DFT results

compound & space group & theory & ΔH_f [eV per atom] & experiment \\
\hline
ZnGeAs2 & R3m & PBE+D3(BJ) & -0.06 & ZnGeAs2 (I-42d): formation enthalpy = -73.2 kJ/mol \\